Formula & System & Theory & Isotropic ¹¹B hyperfine coupling constant [MHz] & A_dip(¹¹B) (A∥ = A_iso + 2A_dip) [MHz] & ¹¹B nuclear quadrupole coupling eQV_zz/h [MHz] & Spin-up minus spin-down electron count in the atom's Voronoi cell [electrons] \\
\hline
hexagonal BN & complex formed by C substituting for N and C substituting for B (CN–CB), at the measured lattice, charge -1, spin 1/2, about C2v symmetry, nucleus: B with 3 N at 1.42 to 1.45 Å, 4.35 Å from the atom with the most spin, mean of 2 alike & DD-PBE0 on HSE06 geometries & 1.19 & 1.13 & 3.63 & 0.017 \\